Calculated properties

low-density a-InGaZnO4 model with ρ = 5.53 g·cm⁻³, Zn atom (bonded to 4 O; to 5 O without the defect; 3.41 Å from the defect) at interstitial H (charge -1; as a hydroxyl; nearest metals Zn at 2.4 Å, Ga at 2.4 Å, Ga at 2.5 Å, Ga at 2.6 Å and In at 2.7 Å)
functional: HSE06 on r2SCAN geometries
remark: such values missed their lab check; a learned potential made the glass; metals trap two of the electrons, and in HSE06 such forms are almost never as stable as charge +1; includes a lasting rearrangement of the glass
QCC C_Q for Zn-67: -19.2 MHz